{"compound": "uncovered (100) face of Si0.5Ge0.5, reconstructed into asymmetric dimers with primitive (2×2) periodicity", "system": "surface Ge atom (bonded to 3 Si, and to Zn of the adsorbate; 0.1 Å below the adsorbate-free surface's top heavy atom) beside intact adsorbed ZnEt2, coverage 0.82 per nm²", "method": "r²SCAN+rVV10", "remark": "one random arrangement of the alloy; at best metastable, as a reacted form is lower", "Ge-Si bond length (min) [Å]": 2.43, "longest Ge–Si bond [Å]": 2.47, "d(Ge–Zn_ads) [Å]": 2.79}